We ran r2SCAN on Ni9Cu2Ga [No. 123] and found that its free-carrier plasma energy without interband screening is 5.09 eV, its smallest eigenvalue of the unscreened plasma frequency tensor is 4.94 eV, its LSPR quality factor −ε′/ε″ (λ = 633 nm) is 0.57, its solar energy absorption of an opaque layer is 30 %, its light transmittance τ_v of a 10 nm layer is 25 % and its spectral width of the indefinite-permittivity range is 0.00 eV.

We ran r²SCAN+U on LiVMoO4Cl [P21/m] and found that its m_e* along b is 1.0 mₑ and its electron effective mass along a direction 16° from the reciprocal axis c* is 22 mₑ.